The reaction OH(surface) + 1/2 F2(g) → F(surface) + 1/2 O2(g) + 1/2 H2(g) on m-ZrO2(001) with 7.5 bridging OH nm⁻², after F substitution of 5.6 OH nm⁻² (1.07 nm² cell) was studied in rev-vdW-DF2//r²SCAN+rVV10 (remark: not checked against measurements), where its mean differential reaction energy over the range from zero to this coverage equals -0.68 eV.
perovskite BaTiO3 with 1 Bi for Ba and 1 Na for Ba in 8 formula units (lowest arrangement found, stress-free, space group Cm) was studied in r²SCAN+rVV10 (remark: not checked against measurements; functionals give different space groups), where its avg. bond distance for Ti equals 1.935 Å, its shortest bond distance involving titanium equals 1.782 Å, its effective number of nearest neighbors around Ti equals 5, its max. Ti displacement from ideal site equals 0.25 Å and its max. O displacement from ideal site equals 0.10 Å.
Within ωB97M-V/C-PCM//B3LYP-D4, the aqueous cleavage of the Si-Si bond of SiF3-SiH3 (a cluster model of silicon) by OH⁻ with N(CH3)4⁺ (3 further explicit waters, etchant at 1 mol/L, its parts already together, associative path) (remark: this method missed its lab check; no saddle was found, so a constrained structure stands in for it) is found to have a free energy of TS1 (Si–O formation with H transfer) relative to the isolated reactants at 25 °C of 33.7 kJ mol⁻¹.
Within PBEsol on HSE06 geometries, the Sc_Al-Be_Al complex in w-AlN (charge +1, spin 1, about C1 symmetry, nucleus: Al with 4 N at 1.86 to 1.89 Å, 1.89 Å from the atom with the most spin) (remark: not a gapped ground state in this method) is found to have a ²⁷Al nuclear quadrupole coupling constant (NQCC) of 2.90 MHz and a Voronoi atomic spin population ρ of 0.000 electrons.
Si–Si bond rupture in aqueous medium with F⁻ as the etching species (silicon represented by the cluster SiH2(SiH3)–SiH3) (no further explicit waters, etchant at 1 mol/L, associative path) was studied in B3LYP-D4/C-PCM (remark: this method missed its lab check; rough, as its top isn't a saddle; with so few waters the barrier may be far off), where its free-energy increase ΔG at 25 °C between the two states identified by ωB97M-V as setting the barrier equals 54.7 kJ mol⁻¹.
The band of the symmetric Ru-C stretch of CH bonded to two C and Ru (one mode per cell) at the reacting site after the step Ru(EtCp)2 → C14H17Ru* + H* (Ru(EtCp)2 dissociates at a C-H bond of an ethyl's CH3) on clean Ir(111) surface (1.0 nm² cell) was studied in rev-vdW-DF2 (remark: the product may have lower forms), where its mean bond distance of the stretching bonds equals 2.186 Å.
aqueous-phase scission of the tantalum–oxygen bond in TaO(OH)2-OTaO(OH)2 (a molecular model for Ta2O5) by the HF2⁻ ion (3 further explicit waters, etchant at 1 mol/L, an alternative to the lowest path found, a path on which the metal first binds the new group) was studied in LC-ωPBE-D3(BJ)/SMD//B3LYP-D4 (remark: this method missed its lab check; the metal has fewer neighbors than in many solids, so may react far more easily than its film; the metal may hold too few waters; ωB97M-V's barriers on metals are below measured ones; forms with a further bridge, which can be much lower, were left out), where its activation free energy at 25 °C (largest rise from the reactants or any earlier minimum) equals 67.5 kJ mol⁻¹.
Within PBEsol with a finer k-mesh on r²SCAN+rVV10 geometries, a polar Pca2_1 ZrO2(001) slab between the (110) faces of two tungsten electrodes shorted together (8 cation planes thick, bcc W strained to fit the film, abrupt single-domain model, polarization counted from cubic fluorite, with 1/2 O added and 1/2 H added for each outermost cation at its top interface, polarized toward the top interface) (remark: the same calculation in HSE06 missed its lab check) is found to have an n-type Schottky barrier with polarisation pointing away from the interface of 1.29 eV, a conduction-band offset from the electrode Fermi level (P toward the interface) of 1.11 eV, a Schottky barrier for holes ΦBp (P away from the contact) of 2.57 eV and a hole SBH at the interface on the head side of the polarization vector of 2.75 eV.
Within r2SCAN meta-GGA, wurtzite CdSe (P63mc) with I on 1.39% of the Se sites (2.4×10²⁰ cm⁻³) (periodic array of neutral dopants, at the undoped r2SCAN+rVV10 lattice, no spin-orbit coupling) (remark: not checked against measurements) is found to have an EF − E_CBM of 0.808 eV.
An O atom (bonded to 2 In and 1 Zn at 2.02 to 2.34 Å) in amorphous In-Zn oxide (In:Zn = 2:1) (defect-free, quenched sample 6) was studied in r²SCAN with semicore states (remark: such values missed their lab check; a learned potential made the glass), where its ¹⁷O C_Q equals -5.16 MHz.
polar orthorhombic (Pca21) ZrO2 with Sc on 6.25% of the cation sites and V on 6.25% of the cation sites (stress-free, one quasi-random Zr28Sc2V2O64 cell, uniform polarization reversal with the polar and spacer layers swapping roles) was studied in HSE06 on r²SCAN+rVV10 geometries, where its theoretical electronic band gap (at the transition state) equals 3.54 eV.
Within B3LYP-D4/C-PCM with no outer waters, the neutral complex [Zr(C5H8NO2)(OH)3(H2O)] in water (distorted octahedral, singlet, ligand bound by 1 amine N and 1 carboxyl O; ligand, in any protonation state: L-prolinate) is found to have an O–H bond length for the most positively charged H of 0.971 Å, a ZPE of 509.5 kJ mol⁻¹ and a coordination number of the Zr center of 6.